With G₀W₀@r2SCAN, with spin-orbit coupling where it matters, averaged at 300 K, we obtain for ZrSeS$_2$ [P2$_1$/m] (start: r²SCAN, carriers: holes) a G₀W₀ mean hole effective mass m$_h$* of 0.50 m0.